Computed values

Compound; System; Theory; Distance from the As atom to its nearest neighbour, B (charge -3) [Å]
h-boron nitride; arsenic interstitial (As_i); DD-RSH-CAM; 2.05